compound, space group, system, theory, calculated E_gap [eV]
RbLiCdS2, C2/m, "(010) surface, 8.4 Å film", DFT-HSE06, 2.83
VNi3, -, "(10-10) film, about 8 Å thick, with Cu for the outermost Ni", HSEsol, 0.00